cubic PtAl2 (space group Fm-3m), fluorite-type structure, under a constant hydrostatic pressure of 8 GPa, in tension along [111], other stresses relaxed, stress and strain counted from the hydrostatic state by DFT (r2SCAN) (remark: past the first instability in r2SCAN) -> distance between the Pt-Al neighbours that the load stretches most (at 22.5% tensile strain) 2.880 Å, distance between the Pt-Al neighbours that the load stretches most (at 25% tensile strain) 2.944 Å, distance between the Pt-Al neighbours that the load stretches most (at 27.5% tensile strain) 3.012 Å, distance between the Pt-Al neighbours that the load stretches most (at 30% tensile strain) 3.080 Å, distance between the Pt-Al neighbours that the load stretches most (at 32.5% tensile strain) 3.148 Å, distance between the Pt-Al neighbours that the load stretches most (at 35% tensile strain) 3.219 Å
zircon (ZrSiO4), oxygen–silicon divacancy, charge -1, spin 1/2, about C1 symmetry, nucleus: Zr with 8 O at 2.07 to 2.28 Å, 2.07 Å from the atom with the most spin by hybrid DFT (HSE06) (remark: this charge is never the stable one; the isotropic part is numerically unsure by about 3 MHz; the isotropic part lacks core polarization) -> isotropic ⁹¹Zr hyperfine coupling a 3.19 MHz